Simulation summary

gaseous TiCp2Cl2, name: dichlorobis(cyclopentadienyl)titanium; ωB97X-D3(BJ); ZPE correction: 4.785 eV
diamond cubic elemental silicon (Fd-3m), Au-H pair (Au_Si–H_i), net spin 1 μB at charge -1 and 0 μB at charge -2; HSE06 hybrid DFT (remark: the carrier changes its orbital on the way; such barriers missed their lab check, and real ones can be far lower); height of the crossing point above the initial-state minimum in the configuration coordinate diagram, electron capture at q = -1: 0.00 eV; activation barrier for capture of an electron at charge -1, Marcus model: 0.00 eV; ΔEb for h⁺ capture (Marcus), initial charge state -2: 1.35 eV
perovskite-type SrTiO3 in which hafnium replaces 2 of the titanium atoms in 8 formula units, one quasi-random cell, stress-free, space group Cc; DD-PBE0 on r²SCAN+rVV10 geometries (remark: not checked against measurements; functionals give different space groups); theoretical band gap: 3.86 eV
the gas-phase reaction Te(OEt)2 + NH3 → Te(NH2)(OEt) + EtOH; PBE0-D3(BJ); magnitude of the imaginary frequency at the transition state: 207 1/cm; interatomic distance between nitrogen and hydrogen in the transition state, for the bond that breaks: 1.494 Å; interatomic distance between tellurium and oxygen in the transition state, for the bond that breaks: 2.227 Å; r‡(O···H), forming: 1.057 Å; r‡(Te···N), forming: 2.216 Å
the reaction CH3NC(CH3)O* + O* → CH3C(O)NCH2* + OH* on Ru(10-15); harmonic transition-state theory on optB88-vdW//rev-vdW-DF2 (remark: the same calculation in rev-vdW-DF2 missed its lab check on barriers); log10 of the forward reaction rate per site in s⁻¹ at unit coverages and 200 °C: -5.7; log10 of the forward reaction rate per site in s⁻¹ at unit coverages and 300 °C: -2.6; log10 of the forward reaction rate per site in s⁻¹ at unit coverages and 400 °C: -0.4; log10 of the reverse rate constant in s⁻¹ at 300 °C, per site at unit coverages: 0.5
isolated neutral He–Bi atom pair, lowest electronic state found, relative to the separate atoms; scalar-relativistic r²SCAN (remark: not checked against measurements); interaction potential at an internuclear distance of 0.35 Å: 779.7 eV; interaction potential at an internuclear distance of 0.4 Å: 554.2 eV; interaction potential at an internuclear distance of 0.45 Å: 403.3 eV; interaction potential at an internuclear distance of 0.5 Å: 300.2 eV
gas-phase reaction NbBr5 → NbBr4 + Br; r²SCAN-D4//PBE0-D3(BJ) (remark: not checked against measurements); bond dissociation enthalpy at 298 K: 229.9 kJ/mol
C in place of O in the a-Al2O3 stack between TaN(001) electrodes, with an added 4.8 O/nm², 2.1 Å from the electrode's outer plane at interface 1, at a site bonded to 2 Al + 1 Ta, 8.0×10¹³ per cm²; r2SCAN meta-GGA (remark: one site in one model); ΔN_Bader of the electrode due to the defect (positive for electrons gained): -0.27; C–Ta bond length, the shortest bond of the C atom: 1.82 Å; atoms-in-molecules (AIM) net charge on the carbon atom: -1.83 e
baddeleyite-type hafnium(IV) oxide, F-H pair (F_i–H_i), charge +1, spin 1/2, about C1 symmetry, nucleus: F with 2 O at 2.12 to 2.29 Å and 3 Hf at 2.22 to 2.48 Å, part of the defect, 2.12 Å from the atom with the most spin; HSE06 hybrid DFT (remark: in a test radical the isotropic part was over 25% off the all-electron value); isotropic ¹⁹F hyperfine coupling constant: 326 MHz; b(¹⁹F) in A∥ = a + 2b: 154 MHz
interstitial H near the interface of nitrided SiO2 on the polar faces of 4H-SiC, 3.5 Å into the amorphous SiO2 from interface 1, the Si face, (0001), of 4H-SiC against nitrided SiO2, bonded to 1 O at charge +1, bonded to 1 Si at charge -1; HSE06 hybrid DFT (remark: one site in one model; its depth differs with its charge; this method missed its lab check); Et − Ev (+1/-1), 4H-SiC: 2.33 eV; +1/-1 transition level below the CBM of 4H-SiC: 0.81 eV; (+1/-1) charge transition level above the VBM of amorphous SiO2: 4.86 eV; EC − Et (+1/-1, a-SiO2): 2.62 eV
amorphous InGaZnO4 of low density (4.75 g/cm³), In atom (bonded to 6 O; 3.63 Å from the defect) at an O vacancy holding one H (charge -1; as H on metal; the missing O was bonded to 2 Ga and 1 Zn; nearest metals Zn at 1.7 Å, Ga at 1.7 Å, Ga at 2.9 Å, Ga at 3.5 Å and In at 3.8 Å); r2SCAN meta-GGA (remark: such values missed their lab check, which had only other elements; a learned potential made the glass; metals trap two of the electrons, and in HSE06 such forms are almost never as stable as charge +1; the sign means little, as η is near 1); ¹¹⁵In quadrupolar coupling constant C_Q: -227 MHz; asymmetry parameter of the nuclear quadrupole interaction: 0.92
hydroxylated m-ZrO2(-111), bridging OH coverage 4.5 nm⁻², reaction MoCl5 → MoCl4* + Cl* at a full inhibitor layer of acetic acid (bound by AcOH + OH* → C2H3O2* + H2O; 4.5 per nm²), 1.33 nm² cell, gas at 10 Pa; transition-state theory on optB88-vdW//r²SCAN+rVV10 (remark: not checked against measurements; a higher saddle may lie on the way; a surface atom is drawn up, over an unknown barrier; an unconfirmed saddle; other bonds change too; with estimated vibrations); log10(k_−1/s⁻¹) for the reverse step at 400 °C: 0.2
interstitial O atom at the TiN(111)/Al3Sc(111) coincidence interface with Ti termination on the TiN side, one solute atom per 0.87 nm², matched at 1:4 surface cells, rotated by 0°, TiN strained by -3.4% and -3.4%; DFT (PBEsol) (remark: the same calculation in r2SCAN missed its lab check; an idealized interface, with no sites tried inside the TiN; the conductor would break within itself first); Rice-Wang embrittlement energy per solute atom, signed negative for embrittlers and positive for cohesion enhancers, solute ending up on the Al3Sc fracture surface: -1.15 eV
molybdenum (Im-3m), substrate-free layer, 1.82 nm thick, parallel to the (111) plane, 20 atomic layers, 300 K, current along [10-1], by projection on atomic spheres; r2SCAN meta-GGA; fraction of the ballistic conductance carried by layer 1 from the top: 6.7 %; fraction of the ballistic conductance carried by layer 2 from the top: 4.5 %; fraction of the ballistic conductance carried by layer 3 from the top: 6.6 %; fraction of the ballistic conductance carried by layer 4 from the top: 4.4 %; fraction of the ballistic conductance carried by layer 5 from the top: 4.2 %; fraction of the ballistic conductance carried by layer 6 from the top: 4.6 %
beta-trisilicon tetranitride (P6_3/m), antisite Si on the N sublattice (Si_N), on the N site with 3 Si neighbours at a mean 1.73 Å, net spin 1 μB at charge +2 and 0 μB at charge +1; DD-r²SCAN + one-dimensional multiphonon theory with HSE06 coupling (remark: such values missed their lab check badly, and real capture can be far faster); hole capture cross-section σp at 300 K via direct multiphonon emission, defect charge q = +1 before capture: 1.5e-21 cm²
intermediate minimum on the potential energy surface for the gas-phase ligand exchange TaF5 + AlI3 → TaF4I + AlFI2, singlet, with both the old and the new bonds; PBE0-D3(BJ)//ωB97X-D3(BJ) (remark: not checked against measurements); enthalpy relative to the separated reactants at 298 K: -101.3 kJ/mol
the reaction WO2Cl2* + H* → WO2Cl* + HCl* on W(110); harmonic transition-state theory on optB88-vdW//rev-vdW-DF2 (remark: the same calculation in rev-vdW-DF2 missed its lab check on barriers; a pose with a barely broken bond is lower; probably too high; no saddle, and the path may rise further); log10 of the forward reaction rate per site in s⁻¹ at unit coverages and 200 °C: -7.5; log10 of the forward reaction rate per site in s⁻¹ at unit coverages and 300 °C: -3.5; log10 of the forward reaction rate per site in s⁻¹ at unit coverages and 400 °C: -0.7
breaking of the Si-C bond by H2O attack on Si(OSiH3)2(OH)-CH3 (a molecular model of low-k organosilicate) in aqueous media, 3 further explicit waters, in pure water, associative path; PBE0-D3(BJ)/SMD//B3LYP-D4 (remark: this method missed its lab check); complexation free energy at 25 °C (reactant complex minus separated reactants): 12.2 kJ/mol; free energy of activation from the separated reactants to the first transition state at 25 °C (Si–O bond formation with 2 hydrogen transfers): 105.6 kJ/mol; ΔGIM relative to the sum of the isolated reactants (adduct intermediate, T = 25 °C): 106.2 kJ/mol; ΔG‡(TS2) with respect to the separated reactants for Si–C scission with H transfer at 25 °C: 199.6 kJ/mol; relative free energy of the product complex (PC) at 25 °C, with the sum of the isolated reactants set to zero: -65.6 kJ/mol
niobium disilicide (P6_422), (10-11) surface, outer planes as cut: Nb/NbSi/Si/Si at depths of 0.0/0.6/1.1/1.7 Å; r²SCAN+rVV10//rev-vdW-DF2 (remark: not checked against measurements); work function: 3.60 eV [experiment: NbSi2 (P6222): work function 4.2 eV]
amorphous In-Zn oxide (In:Zn = 1:1), O atom (bonded to 1 In and 3 Zn; 2.87 Å from the defect) at an O vacancy (charge 0; the missing O was bonded to 1 In and 3 Zn; nearest metals In at 1.7 Å, Zn at 1.7 Å, Zn at 1.7 Å, Zn at 2.6 Å and Zn at 3.3 Å); r2SCAN meta-GGA (remark: such values missed their lab check; a learned potential made the glass); C_Q(¹⁷O): 2.46 MHz; asymmetry parameter of the nuclear quadrupole interaction: 0.51
gaseous ScO(OH), name: hydroxooxoscandium; ωB97M-V//ωB97X-D3(BJ); Sc 4s character of the excess-electron orbital in the relaxed anion: 59 %; Sc 3d character of the excess-electron orbital in the relaxed anion: 8 %; contribution from outside the free atoms' occupied shells to the extra electron's orbital in the optimised anion: 30 %; root-mean-square radius of the excess electron's orbital at the optimized anion geometry: 2.6 Å
wurtzite AlN (P63mc), Zr on Al's site, charge +1, no free-carrier scattering, 1e20 defects/cm³; PBEsol (partly with r²SCAN force constants) + T-matrix and Boltzmann transport (remark: the same calculation in r2SCAN missed its lab check on dopants that give free carriers; the defect's scattering is probably a little low); average defect scattering rate of 2 THz phonons from the force-constant difference alone: 0.58 ns⁻¹; average defect scattering rate of 3 THz phonons from the force-constant difference alone: 3.4 ns⁻¹; average defect scattering rate of 4 THz phonons from the force-constant difference alone: 14 ns⁻¹; average defect scattering rate of 6 THz phonons from the force-constant difference alone: 91 ns⁻¹; average defect scattering rate of 8 THz phonons from the force-constant difference alone: 51 ns⁻¹; average defect scattering rate of 12 THz phonons from the force-constant difference alone: 24 ns⁻¹
second intermediate in the aqueous cleavage of the Ge-O bond of GeCl(OH)2-OGeH3 (a cluster model of GeO2) by acid hydrolysis with H3O⁺, 3 further explicit waters, etchant at 1 mol/L, associative path; at this point: adduct; B3LYP-D4/C-PCM; r(Ge–O_leaving): 1.963 Å
rock-salt magnesium monoxide, Ag replacing Mg (Ag_Mg), in its lowest form at each charge; HSE06 hybrid DFT (remark: the supercell may bias an open shell's anisotropy; not checked against measurements); lowest principal elastic dipole moment at charge 0 (positive sign: defect expands the lattice): 5.6 eV; intermediate principal elastic dipole component, charge 0 (sign convention: positive = expansive): 5.6 eV; largest principal value of the elastic dipole tensor in charge state 0 (positive for lattice expansion): 12.8 eV